Q: What does HSE06 give for the V_{Si}-O_{i} complex in 4H-SiC (4H polytype, charge +1, spin 1/2, on the hexagonal site of Si, about Cs symmetry, nucleus: Si with 4 C at 1.87 to 1.98 Å, 3.15 Å from the atom with the most spin) (remark: a lower, rearranged state exists; the isotropic part lacks core polarization)?
A: The isotropic ²⁹Si hyperfine coupling a is 2.63 MHz and the axial ²⁹Si hyperfine coupling b (A∥ = a + 2b) is -0.45 MHz.

Task: estimate the DD-PBE0 on HSE06 geometries result for H_{i} in diamond cubic Si (charge 0, spin 1/2, about D3d symmetry, nucleus: Si with 4 Si at 2.35 to 2.36 Å, 5.69 Å from the atom with the most spin, mean of 6 alike) (remark: this charge is never the stable one; probably depends on the cell's size; the isotropic part lacks core polarization).
Answer: isotropic ²⁹Si hyperfine coupling a -25.8 MHz and axial ²⁹Si hyperfine coupling b (A∥ = a + 2b) -0.81 MHz

Q: What does r2SCAN on HSE06 geometries give for the P_{Si}-V_{N} complex in beta-Si3N4 in P6_3/m, no. 176 (charge +1, spin 1/2, on the N site with 3 Si at a mean 1.74 Å, about C1 symmetry, nucleus: Si with 3 N at 1.72 to 1.75 Å, 3.1 Å from the atom with the most spin) (remark: this charge is never the stable one; the isotropic part lacks core polarization)?
A: The isotropic ²⁹Si hyperfine coupling a is -139 MHz and the axial ²⁹Si hyperfine coupling b (A∥ = a + 2b) is -13.5 MHz.

Task: estimate the DD-PBE0 on HSE06 geometries result for the As_{Si}-N_{O} complex in alpha-quartz SiO2 (charge -1, spin 1/2, about C1 symmetry, nucleus: Si with 4 O at 1.60 to 1.63 Å, 3.08 Å from the atom with the most spin) (remark: this charge is never the stable one; the isotropic part lacks core polarization).
Answer: isotropic ²⁹Si hyperfine coupling a 13.6 MHz and axial ²⁹Si hyperfine coupling b (A∥ = a + 2b) -0.82 MHz

Q: What does HSE06 give for C on Si's site next to a vacancy of Si in zinc-blende SiGe in F-43m (an ordered alloy, charge -1, spin 1/2, about Cs symmetry, nucleus: Si with 4 Ge at 2.40 to 2.41 Å, 2.41 Å from the atom with the most spin, mean of 2 alike) (remark: the ground state is unsure; may be spin-contaminated; the isotropic part lacks core polarization)?
A: The isotropic ²⁹Si hyperfine coupling a is -21.1 MHz and the axial ²⁹Si hyperfine coupling b (A∥ = a + 2b) is -5.97 MHz.